| Crystal | Symmetry | System | Theory | Remark | Base-10 logarithm of the permeability in atoms per meter per second at 100 °C | Base-10 logarithm of the permeability in atoms per meter per second at 400 °C | Base-10 logarithm of the permeability in atoms per meter per second at 800 °C |
|---|---|---|---|---|---|---|---|
| Ni$_3$Si | Pm$\bar{3}$m | argon diffusing interstitially, Ar_Si at rest (Si ejected), p(Ar) = 1 bar, infinite dilution, compound formation suppressed | RPBE + harmonic transition-state theory on rescaled r2SCAN geometries and vibrations | not checked against measurements; the lowest interstitial has a host atom off its site, which may take a high barrier to reach; in the undisturbed crystal it would dissolve less, bind to vacancies more strongly and perhaps move faster; the small cell strains the interstitial, raising its energy; the small cell strains the saddle, raising its energy; reaching this path from the most stable site may cost more | -144.8 | -73.4 | -40.3 |